Simulation summary

We ran r2SCAN meta-GGA on interstitial N in wurtzite GaN in P63mc (charge +3) (remark: such values missed their lab check) and found that its initial-state N 1s core-level binding energy shift relative to the pristine crystal for an atom 0.0 Å from the defect center is 6.31 eV, its initial-state N 1s core-level binding energy shift relative to the pristine crystal for an atom 1.1 Å from the defect center is 6.14 eV, its initial-state N 1s core-level binding energy shift relative to the pristine crystal, averaged over 2 atoms at 2.7 Å from the defect center (lower value of 2 inequivalent site types at that distance) is 1.27 eV, its initial-state N 1s core-level binding energy shift relative to the pristine crystal, averaged over 2 atoms at 2.7 Å from the defect center (higher value of 2 inequivalent site types at that distance) is 1.42 eV, its N 1s binding energy shift from the defect-free crystal in the initial-state approximation, for one atom 3.3 Å from the defect centre (lower value of 2 site types at this distance) is 1.17 eV and its initial-state N 1s core-level binding energy shift relative to the pristine crystal, averaged over 2 atoms at 3.3 Å from the defect center (higher value of 2 inequivalent site types at that distance) is 1.34 eV. When V_N-V_Si in β-Si3N4 in P6_3/m (-1 charge state, at the N site coordinated by 3 Si (1.73 Å) and the one coordinated by 3 Si (1.73–1.74 Å)) is calculated with r2SCAN meta-GGA (remark: such values missed their lab check), the N 1s binding energy shift from the defect-free crystal in the initial-state approximation, for one atom 3.3 Å from the defect centre (lower value of 2 site types at this distance) is -0.52 eV, the initial-state N 1s core-level binding energy shift relative to the pristine crystal for an atom 3.3 Å from the defect center (higher value of 2 inequivalent site types at that distance) is 0.97 eV, the initial-state N 1s core-level binding energy shift relative to the pristine crystal for an atom 3.4 Å from the defect center is -0.61 eV, the initial-state N 1s core-level binding energy shift relative to the pristine crystal for an atom 3.6 Å from the defect center is -0.56 eV, the initial-state N 1s core-level binding energy shift relative to the pristine crystal for an atom 3.9 Å from the defect center is -0.25 eV and the N 1s binding energy shift from the defect-free crystal in the initial-state approximation, for one atom 4.0 Å from the defect centre (lower value of 2 site types at this distance) is -0.70 eV.